Computed values

crystal & case & functional & remark & result \\
\hline
Si(100)-(2×1), with one OH and one H on each dimer, and every OH on the same side of the row & O atom (in a molecule with no bond to the surface; bonded to H and C; donating an H bond to O) of intact adsorbed HCOOH, coverage 0.85 per nm² & r²SCAN ΔSCF on r²SCAN+rVV10 geometries & not checked against measurements; at best metastable, as a reacted form is lower & initial-state part of the O 1s shift (relative to O bonded to H and C in gaseous HCOOH) -0.45 eV \\
an isolated pair of neutral Sc and Re atoms & lowest electronic state found, spin-unrestricted & scalar-relativistic r²SCAN & - & expectation value of the total spin-squared operator S² at r = 1.3 Å 0.00; expectation value of the total spin-squared operator S² at r = 1.4 Å 0.00; expectation value of the total spin-squared operator S² at r = 1.5 Å 0.00; expectation value of the total spin-squared operator S² at r = 1.6 Å 2.01; expectation value of the total spin-squared operator S² at r = 1.8 Å 2.03; expectation value of the total spin-squared operator S² at r = 2 Å 2.23 \\